Simulation summary

Calculations on a shorted capacitor of polar (Pca21) Hf0.5Zr0.5O2 (001) between Mo(110) electrodes (8 cation planes thick, ordered alloy, bcc Mo strained to fit the film, abrupt single-domain model, polarization counted from cubic fluorite, with 1/6 O added for each outermost cation at its top interface, polarized away from the top interface) with LDA on r2SCAN+rVV10 geometries (remark: not checked against measurements) yield a change in the top electron barrier on going from the stoichiometric to the off-stoichiometric interface of -0.15 eV.

Calculations on an orthorhombic (Pca2_1) Hf₀.₅Zr₀.₅O₂(111) ferroelectric capacitor with Ru(0001) electrodes at zero bias (ordered alloy, 6 cation layers thick, Ru (hcp) strained to the film's in-plane lattice, single down-polarized domain, abrupt interfaces, polarization zero at cubic fluorite, top interface enriched by 1/4 O per topmost cation) with LDA on r2SCAN+rVV10 geometries (remark: not checked against measurements) yield a change in the top electron barrier on going from the stoichiometric to the off-stoichiometric interface of 0.09 eV.